With r²SCAN, we obtain for potassium tantalum oxide in Pm3̄m, no. 221 (Pm-3m perovskite, shear plane (001), shear direction [110], all other stresses zero) (remark: past the first instability in r2SCAN) a lowest Christoffel eigenvalue ρv² over all propagation directions at 7% shear strain of 104.7 GPa, a lowest Christoffel eigenvalue ρv² over all propagation directions at 14% shear strain of 101.9 GPa, a lowest Christoffel eigenvalue ρv² over all propagation directions at 24.5% shear strain of 95.7 GPa and a lowest Christoffel eigenvalue ρv² over all propagation directions at 38.5% shear strain of 19.7 GPa.

Calculations on germanium in P6₃/mmc, no. 194 (hexagonal-diamond structure, in tension along [10-10], other stresses relaxed) with r²SCAN yield a ρv² of the slowest elastic wave at 17.5% elongation of 11.2 GPa.

With r²SCAN, we obtain for niobium trialuminide in I4/mmm, no. 139 (D0₂₂, equal triaxial tension) a stiffness of the softest long-wavelength acoustic mode at 12% mean linear strain of 25.3 GPa.

Calculations on titanium(IV) oxide in P4₂/mnm, no. 136 (rutile type, shear system (010)[001], other stress components held at zero) with r²SCAN yield a lowest Christoffel eigenvalue ρv² over all propagation directions at 1.4% shear strain of 45.9 GPa.